Calculated properties

Q: What does r2SCAN meta-GGA give for tetragonal dinickel boride (Ni2B) (I4/mcm) (P = 8 GPa) (remark: without LO-TO splitting)?
A: The top zone-centre optical mode is 524 1/cm.

Task: estimate the HSE12s result for ZrVBi (I4/mmm).
Answer: atomic volume 21.9 Å3/atom

Q: What does DFT (PBEsol) give for orthorhombic calcium trisulfide (CaS3) (Aea2) (ε_biax = -2.25% in the (001) plane)?
A: The ΔE vs. the undeformed cell is 4.945 meV atom⁻¹ and the mean in-plane stress (negative in compression) is -1.643 GPa.

Q: What does PBEsol+DMFT give for A15 V3Ir (Pm-3n) (+3.6% biaxial strain in the (111) plane)?
A: The largest paramagnetic-state d-shell local moment at long times is 0.167 μ_B, the max. d-shell μ_inst is 1.869 μ_B and the quasiparticle mass enhancement is 1.249.

Q: What does HSE06 hybrid DFT give for tetragonal CsRbCd2P2 (P4mm) (cell parameters taken from CsRbCd2As2)?
A: The computed direct gap E_g,dir is 1.157 eV.

Task: estimate the HSE06 hybrid DFT result for rhombohedral Al5N2P2Sb (R3m) (+0.75% uniaxial deformation along [11-20]).
Answer: computed electronic band gap 0.00 eV

Q: What does DFT (PBEsol) give for tetragonal Al4NP3 (P-4m2) (remark: doubtful)?
A: The ⟨ε_∞⟩ is 8.684 and the static refractive index n(0) averaged over directions is 2.947.

Q: What does DFT-LDA give for monoclinic Ag3In2GaO6 (C2/m)?
A: The atomic volume is 13.3 Å3/atom.